Computed values

TPSS predicts that a neutral Al-on-Ni antisite in NiAl5 in I4/mcm (48-atom cell) has a density of states within about 0.4 eV of the Fermi level of 0.300 states/eV per atom.

vdW-DF3-opt2 gives B2 IrAl a density of states within about 0.4 eV of the Fermi level of 0.399 states/eV per atom.